At the LDA on r2SCAN+rVV10 geometries level, a free-standing HfO2 slab (parent phase: tetragonal P42/nmc, orientation: (112), cation layers: 8) (indexed on a 3.6 × 3.6 × 5.2 Å cell, with 5 H2O taken up on each face per 36 Å² cell) (remark: not checked against measurements; the film left that phase as it relaxed, and what it became depends on the search; some molecules are loosely bound and turn easily; sensitive to the arrangement of H) shows a magnitude of the vacuum-level step across the film of 0.01 eV. At the r2SCAN on r2SCAN+rVV10 geometries level, a free-standing ZrO2 slab (parent phase: tetragonal P42/nmc, orientation: (101), cation layers: 5) (indexed on a 3.6 × 3.6 × 5.2 Å cell, with 2 × (O replaced by NH) on each face per 45 Å² cell) (remark: not checked against measurements; sensitive to the arrangement of H) shows a magnitude of the vacuum-level step across the film of 0.00 eV. At the LDA on r2SCAN+rVV10 geometries level, a freestanding Hf0.5Zr0.5O2 membrane with (001) faces and 6 cation layers, derived from the monoclinic P21/c polymorph (Hf and Zr in alternate planes, with 1 HCl taken up on each face per 27 Å² cell) (remark: not checked against measurements; sensitive to the arrangement of H) shows a magnitude of the vacuum-level step across the film of 0.63 eV.